Simulation summary

crystal  space group  system  theory  electron work function [eV]
ZrGeSi (021) surface  No. 63  -  r²SCAN  4.7
distorted 1T-NbTe2 (20-1) surface  -  -  r2SCAN+rVV10  5.0
Sc2ReTc3 (10-12) surface  No. 194  -  r²SCAN  3.7
HfNb4Mo  P-3m1  (11-20) surface  r²SCAN  4.5